Simulation summary

Compound, Space group, Theory, Bulk modulus [GPa]
monoclinic KNa₂SbSe₃S, "Cm, #8", PET-MAD-S 1.6 (machine-learned potential), 15